Calculated properties

* YSc3O6 in P21/m, O self-interstitial: r2SCAN with HSE06 band edges (remark: further charges may be stable) transition level above valence band (0/-2) 2.23 eV, transition level below conduction band (0/-2) 2.04 eV
* BaCoN3 in C2/m, (001) surface, outermost layer N, subsurface N, from the bulk band edges: r²SCAN electron affinity 3.75 eV
* CrTa2S6 in C2/m: r2SCAN+rVV10 layer net moment 2.5 μB per formula unit, layer thickness between outermost nuclei 2.92 Å, layer strain when freed 0.0 %, layer spacing in the crystal 6.01 Å, shortest contact between layers 3.63 Å
* MgGa2SnAs4 in I-42m, Sb at the Sn position: HSE06 transition level above valence band (+1/0) 1.17 eV, transition level below conduction band (+1/0) 0.00 eV